Computed values

Q: What does r2SCAN give for a Sc₇Ti₄N₁₂(213̄) slab (space group P1̄)?
A: The workfunction is 2.93 eV.

Q: What does PBEsol give for a CuIrTe₂(101̄2) slab (space group P3̄m1)?
A: The workfunction is 4.74 eV.

Q: What does PBEsol give for a TaW₂B(061) slab (space group Cmcm)?
A: The workfunction is 5.04 eV.

Experiment gives NbN (phase not stated) a work function of 3.92 eV.
Task: estimate the r2SCAN result for the (101̄1) surface plane of niobium(III) nitride (NbN) (space group P6̄2m).
Answer: workfunction 3.91 eV

Q: What does r2SCAN give for a Rh₃Sn₂Ge(101̄0) slab (space group P6̄2m)?
A: The workfunction is 4.32 eV.

Task: estimate the r2SCAN result for a Mg₄SiAs(311) slab (space group Cmmm).
Answer: workfunction 3.80 eV

Q: What does PBEsol give for an InSn₄(112̄0) slab (space group P6/mmm)?
A: The workfunction is 4.11 eV.

Q: What does r2SCAN give for a CeMgSbN(102) slab (space group P4/nmm)?
A: The workfunction is 3.61 eV.